Relaxed structures from a DFT study of the aqueous oxidation of the Si-Si bond of Si(OH)-Si at a corner of a ten-atom cage cut from silicon and capped with H, as on a (111) face (a cluster model of silicon) by H2O2 with F⁻; 3 further explicit waters, its parts already together, multistep oxidation

They can include metastable forms and fragments. Learned potentials proposed many of the starting structures.

The reactants' complex (1 F, 24 H, 6 O and 10 Si atoms, charge -1, singlet), relaxed in B3LYP-D4 in a continuum of water:
41
pbc="F F F"
O -1.058 1.349 1.552
Si 0.161 0.69 0.625
Si 1.604 2.449 0.043
Si 3.377 1.661 -1.279
Si 4.57 0.033 -0.082
Si 3.145 -1.747 0.473
Si 2.292 -2.689 -1.5
Si 1.085 -1.067 -2.692
Si 2.519 0.705 -3.242
Si -0.676 -0.286 -1.349
Si 1.37 -0.956 1.794
O -4.824 1.061 2.333
O -4.9 1.068 0.893
F -2.618 -0.142 2.809
O -2.605 -2.482 1.678
O -4.583 -1.554 -0.09
O -2.966 2.813 0.277
H -1.673 0.725 2.074
H 2.145 3.086 1.277
H 0.845 3.49 -0.707
H 4.283 2.795 -1.623
H 5.703 -0.471 -0.908
H 5.139 0.633 1.157
H 3.907 -2.78 1.234
H 1.403 -3.837 -1.167
H 3.413 -3.205 -2.334
H 0.535 -1.673 -3.94
H 1.778 1.735 -4.023
H 3.638 0.207 -4.09
H -1.483 0.711 -2.108
H -1.567 -1.43 -1.015
H 0.471 -2.093 2.141
H 1.904 -0.394 3.067
H -3.972 0.554 2.52
H -4.223 1.758 0.632
H -1.738 -2.592 1.26
H -2.558 -1.599 2.137
H -3.875 -1.938 0.473
H -4.672 -0.633 0.234
H -2.218 2.371 0.752
H -3.077 3.67 0.716

The products' complex (1 F, 24 H, 6 O and 10 Si atoms, charge -1, singlet), relaxed in B3LYP-D4 in a continuum of water:
41
pbc="F F F"
O -1.881 0.727 -1.393
Si -0.362 0.352 -0.891
Si 1.146 1.759 -2.016
Si 3.355 1.202 -1.451
Si 3.737 -1.029 -2.075
Si 2.351 -2.459 -0.835
Si 2.928 -2.245 1.43
Si 2.625 -0.048 2.198
Si 3.793 1.473 0.841
Si 0.339 0.48 2.249
Si 0.091 -1.941 -1.213
O -3.3 1.13 2.481
O -0.213 0.696 0.714
F -3.724 -0.913 -1.062
O -3.156 -1.466 1.423
O -5.615 0.833 -0.63
O -3.512 2.546 0.031
H -2.831 2.055 -0.477
H 0.989 1.61 -3.49
H 0.869 3.181 -1.664
H 4.292 2.088 -2.203
H 3.469 -1.19 -3.532
H 5.162 -1.389 -1.832
H 2.601 -3.87 -1.253
H 4.357 -2.636 1.593
H 2.108 -3.173 2.257
H 3.152 0.049 3.592
H 5.256 1.279 1.057
H 3.46 2.865 1.255
H -0.426 -0.611 2.906
H 0.111 1.739 3.003
H -0.761 -2.759 -0.302
H -0.247 -2.316 -2.615
H -3.214 0.21 2.143
H -6.073 1.006 -1.466
H -3.358 -1.304 0.461
H -2.266 -1.846 1.434
H -4.945 0.125 -0.839
H -2.628 0.037 -1.28
H -3.334 1.679 1.667
H -4.343 2.076 -0.215

An intermediate (1 F, 24 H, 6 O and 10 Si atoms, charge -1, singlet), relaxed in B3LYP-D4 in a continuum of water:
41
pbc="F F F"
O 1.546 -0.002 -1.708
Si 0.577 0.298 -0.326
Si -0.247 2.483 0.015
Si -2.371 2.531 1.027
Si -4.054 1.873 -0.465
Si -3.555 -0.297 -1.189
Si -3.811 -1.673 0.687
Si -2.113 -1.115 2.202
Si -2.383 1.109 2.891
Si -0.017 -1.443 1.182
Si -1.303 -0.321 -1.88
O 2.904 1.671 0.493
O 2.062 0.504 0.777
F 5.802 -0.975 -0.231
O 2.417 -2.645 -1.58
O 3.69 -1.655 0.611
O 4.273 0.723 -1.676
H 2.49 0.262 -1.678
H 0.604 3.379 0.853
H -0.383 3.169 -1.307
H -2.642 3.926 1.493
H -5.39 1.948 0.195
H -4.082 2.822 -1.616
H -4.533 -0.707 -2.245
H -5.154 -1.507 1.315
H -3.675 -3.112 0.316
H -2.2 -2.004 3.401
H -1.282 1.489 3.824
H -3.663 1.253 3.644
H -0.128 -2.716 0.406
H 0.944 -1.734 2.288
H -1.303 0.554 -3.103
H -1.1 -1.7 -2.444
H 3.476 1.37 -0.256
H 3.122 -0.842 0.739
H 1.993 -1.771 -1.756
H 1.681 -3.242 -1.373
H 4.865 -1.288 0.173
H 3.255 -2.135 -0.144
H 4.979 0.152 -1.302
H 4.71 1.368 -2.253
